First-principles data

- initially bare TiN(100), then modified (N replaced by O: 8.4 per nm²), recoil ejection of O from the surface, O recoil perpendicular to and away from the surface, site 0.18 Å below the outermost atom, 5 O–Ti surface bonds, cell area 0.71 nm², 0 K: r2SCAN meta-GGA mean length of its O-Ti bonds to the surface (before the kick) 2.14 Å, atoms-in-molecules (AIM) charge on the kicked O before the impulse -1.43 e, mean Bader charge on the bonded Ti neighbors before the kick 1.65 e